With DFT-r2SCAN, we obtain for a Ga atom (bonded to 4 O; to 5 O without the defect; 3.77 Å from the defect) at an O vacancy holding one H (charge -1; as H on metal; the missing O was bonded to 1 In and 3 Zn; nearest metals In at 1.4 Å, Zn at 2.2 Å, Zn at 2.4 Å, Zn at 3.0 Å and In at 3.2 Å) in glassy InGaZnO4 (remark: not checked against measurements; a learned potential made the glass; metals trap two of the electrons, and in HSE06 such forms are almost never as stable as charge +1; includes a lasting rearrangement of the glass; without the cell's charged background, about 0.2 eV higher per unit of positive charge; with the core hole its sign may differ) a Ga 1s BE shift (initial state only) vs. mean Ga BE of the defect-free film of 0.53 eV and a Ga 1s binding energy shift in the initial-state approximation, relative to the same atom without the defect of 0.13 eV.